Computed values

Formula  Symmetry  Case  Method  Remark  Effective mass of electrons [m_e]
Cu4SiGeSe6  No. 8  -  r²SCAN  doubtful  0.09
Cs2YbBr3Cl  No. 71  -  GGA-PBEsol  -  0.35
TeSe2  No. 5  sheet, 2 monolayers  r²SCAN+D3(BJ)  -  0.50
Li2SOH2  No. 31  -  GGA-PBEsol  -  0.63
MgCu2SiS2TeSe  Cm  -  GGA-PBEsol  -  0.22
Ca6SiGeN6  No. 146  -  r²SCAN  -  1.11
Al3GaSbAs3  No. 160  -  r²SCAN  -  0.15
Ca4GeTe4S  No. 79  -  TPSS  -  0.43
MgWO4 (magnesium wolframate)  No. 15  sheet, number of layers: 1  rev-vdW-DF2  -  3.13
WMoS3Se  No. 12  sheet, 3 monolayers  SCAN+rVV10  -  0.46
Sr4SSe3  P2/c  -  vdW-DF3-opt1  doubtful  0.40
ZnCdAs2O7  No. 1  -  GGA-PBEsol  -  0.27